Calculations on ScRu₂Sb [Fm-3m, cubic] (element: Sb) with r2SCAN, harmonic yield a min ω_opt(Γ) (r2SCAN, < 0 if imaginary) of 185 cm-1, a highest q = 0 phonon frequency from the analytic part of the r2SCAN dynamical matrix of 264 cm-1, a min. cell-doubling phonon freq. (r2SCAN, imaginary as negative) of 130 cm-1, a frequency of the most unstable phonon mode from r2SCAN (negative, or 0 if all modes are stable) of 0 cm-1, a highest lattice vibrational frequency from the r2SCAN meta-GGA of 314 cm-1 and a mode-averaged phonon frequency ω_avg from the r2SCAN meta-GGA of 192 cm-1.